Ba2CuTeO6 in I4/mmm, no. 139 / PBEsol (remark: doubtful: two programs disagree under PBEsol) / near-E_F spin polarization: -33.97 %
MnFe3PtNi3 in P4mm, (110) surface, 3.7 Å film / WC (remark: doubtful) / near-E_F spin polarization: -64.56 %
BaScV2O8 in P-3m1, no. 164 / r2SCAN / near-E_F spin polarization: -51.84 % / maximum site-projected spin moment: 0.147 μ_B
Hf2TiGa2 in P4/mbm, no. 127, Pb on the Ga site, substitution level 1/12 / PBEsol (remark: doubtful: the cells may be in different spin or electronic states, so their differences needn't come from the stated change) / near-E_F spin polarization: -0.22 % / total spin magnetic moment of the cell: 2.053 μ_B / maximum site-projected spin moment: 0.522 μ_B
CmSe2 in P4/nmm, no. 129, As on the Se site (8-fold site), substitution level 1/16 / LDA (remark: doubtful) / near-E_F spin polarization: -8.70 % / total spin magnetic moment of the cell: 55.34 μ_B
FeIr3 in Pm-3m, In substituting for Fe, 1 in 8 / TM / near-E_F spin polarization: 25.22 %
ErFe2B2 (100) in I4/mmm, no. 139, 3.6 Å slab / PBEsol / near-E_F spin polarization: -77.80 % / maximum site-projected spin moment: 2.451 μ_B
Mg4MnPd5 (110) in P4/mmm, no. 123, 8.5 Å slab / HSE12s (remark: not the ground state) / near-E_F spin polarization: -3.81 % / maximum site-projected spin moment: 4.663 μ_B
FePt3Ni4 (010) in Immm, no. 71, 5.6 Å slab / r2SCAN (remark: doubtful) / near-E_F spin polarization: -76.38 %
ErCuGe in P63mc, no. 186 / PBEsol / near-E_F spin polarization: -89.48 % / maximum site-projected spin moment: 2.617 μ_B
FePd3Cu (110) in Cmcm, no. 63, 7.6 Å slab / r2SCAN+rVV10 (remark: doubtful) / near-E_F spin polarization: -37.91 %
W3MoC4, thin (100)-oriented layer, t_film ≈ 7 Å, surface ∥ parent {11-20}_hex, Cr replacing the outermost Mo / PBEsol (remark: doubtful) / near-E_F spin polarization: -0.22 % / maximum site-projected spin moment: 0.399 μ_B